Simulation summary

NbTi3O8 (C2/m), -3% biaxial strain in the (001) plane / PET-OMat-S (machine-learned potential) / volume: 10.8 Å³ per atom
Cu3CSe (Pmmm), +0.5% uniaxial strain along [100] / GGA-PBE / volume: 14.0 Å³ per atom